According to GGA-PBEsol, hcp Ni (space group P63/mmc) (-1.6% uniaxial strain along [1-100]) has an average Poisson strain of 0.480 %.

At the GGA-PBEsol level, tetragonal Cu2ZnSnS4 (space group I-4, #82) (under uniaxial strain of -3% in the [001] direction) shows an average Poisson strain of 1.200 %.

At the DFT-LDA level, tetragonal Pb2TiSnO6 (space group P4mm, #99) (under uniaxial strain of -1.2% in the [001] direction) shows an average Poisson strain of 0.297 %.

At the GGA-PBEsol level, NiAg (space group R-3m) (+0.5% uniaxial strain along [0001]) shows an average Poisson strain of -0.128 %.

At the GGA-PBEsol level, trigonal Ru3CoAl6 (space group P3m1, #156) (under uniaxial strain of -0.5% in the [1-100] direction) shows an average Poisson strain of 0.150 %.

According to PBE+D3(BJ), trigonal HgSnSe3 (space group P3m1, #156) (under uniaxial strain of +1.2% in the [11-20] direction) has an average Poisson strain of -0.409 %.

At the rev-vdW-DF2 level, Ge2Bi2Te5 (space group R3m) (-1% uniaxial strain along [1-100]) shows an average Poisson strain of 0.285 %.

According to PBE+D3(BJ), 3R-WS2 (space group R3m) (-1.6% uniaxial strain along [11-20]) has an average Poisson strain of 0.322 %.

According to DFT-LDA, NaFeO2 (space group R-3m) (-0.8% uniaxial strain along [0001]) has an average Poisson strain of 0.178 %.

At the r²SCAN level, Cd4Hg2SSe5 (space group P3m1) (+1% uniaxial strain along [0001]) shows an average Poisson strain of -0.316 %.

According to rev-vdW-DF2, ScGe2SbTe5 (space group P3m1) (+1.2% uniaxial strain along [11-20]) has an average Poisson strain of -0.326 %.

According to r²SCAN, tetragonal W2GeSi3 (space group I41md, #109) (under uniaxial strain of +2% in the [001] direction) has an average Poisson strain of -0.342 %.